Mg4Rh7As6 in Im-3m, neutral As vacancy, 34-atom cell; HSE06; density of states within about 0.4 eV of the Fermi energy 0.259 states/eV per atom
RuCo4Ni3 in Pmmm, orthorhombic, Co_Ru^{×} defect, 32-atom cell; LDA; density of states within about 0.4 eV of the Fermi energy 1.464 states/eV per atom; spin polarization near E_F -30.86 %; total spin moment m_s of the cell 30.83 μ_B; maximum local spin moment 1.697 μ_B
Ti4PdS8 in C2/m; PBEsol; density of states within about 0.4 eV of the Fermi energy 0.368 states/eV per atom
Ir2PdZn4 in I4/mmm, tetragonal; OFR2; density of states within about 0.4 eV of the Fermi energy 0.253 states/eV per atom
Ti2Fe3Ge2 in R3m, rhombohedral; LDA; density of states within about 0.4 eV of the Fermi energy 0.976 states/eV per atom; spin polarization near E_F -38.61 %; maximum local spin moment 0.947 μ_B
ZrNi2Si2 in I4/mmm, Cu substituting for Ni, 1 in 10; r2SCAN+rVV10; density of states within about 0.4 eV of the Fermi energy 0.516 states/eV per atom
Mg3In2Ga in Cmmm; r2SCAN+SOC; density of states within about 0.4 eV of the Fermi energy 0.344 states/eV per atom
TiVRh2 in P4/mmm, tetragonal; LDA (VWN); density of states within about 0.4 eV of the Fermi energy 1.290 states/eV per atom